Computed values

formula & symmetry & case & method & remark & result \\
\hline
gas-phase reaction Ru(acac)2(CO) + SiH3NHSiH3 → RuH(N(SiH3)2)(acac)2(CO) & - & second reactant: a molecular model of an imide bridge; surface modeled: silicon nitride; acac: acetylacetonate & transition-state theory with Eckart tunneling on ωB97M-V//ωB97X-D3(BJ) & not checked against measurements & log10 rate constant (cm3 molecule-1 s-1, 100 °C, high-P limit) -33.5; log10 rate constant (cm3 molecule-1 s-1, 200 °C, high-P limit) -29.8; log10 rate constant (cm3 molecule-1 s-1, 300 °C, high-P limit) -27.4; log10 rate constant (cm3 molecule-1 s-1, 400 °C, high-P limit) -25.7 \\
Mo2C & Pbcn & Ag on C's site & DFT (r2SCAN) & - & QTAIM atomic charge q(Ag) -0.72 e; Ag site moment, m(Ag) 0 μ_B; V_rel 16.4 Å^3; nearest Ag–Mo separation 2.39 Å; nearest Ag–C separation 2.80 Å \\
ferroelectric LiNbO3 & R3c & Gd on Li's site, with the pure elements as reservoirs & hybrid DFT (HSE06) & the guest's 4f shell is frozen; not checked against measurements & defect formation energy with EF halfway between the VBM and CBM -4.44 eV; stable charge state q at midgap EF 2 e; E_f(q = +2, EF = E_VBM) -9.57 eV; E_f(q = +1, EF = E_VBM) -5.07 eV \\
wurtzite ZnO(0001) capacitor with shorted RhAl(110) electrodes & - & 8 cation layers thick, CsCl-type RhAl strained to match the film, abrupt interfaces, single domain & r2SCAN+rVV10 & not checked against measurements & second in-plane principal strain ε2 of the electrode lattice-matched to the film (tension positive) -6.0 %; algebraically larger principal strain of the electrode made commensurate with the film (compression negative) -4.1 % \\